Computed values

crystal, symmetry, functional, result
rhombohedral Al2Si5C5N2, R3m, r2SCAN+rVV10, volume 10.3 Å³/atom
triclinic Nb3TaNi4Sb4O24, P1, "r2SCAN+U with the gap of HSE06, with independent particles", film's extinction coefficient k at 193 nm 1.02; film's refractive index n at 193 nm 2.34
trigonal Ge5Si7As2, P3m1, r2SCAN+D4, exfoliation energy 15.4 meV/Å²
ZnGaBO4, R3, DFT-r2SCAN, formation energy -2.11 eV/atom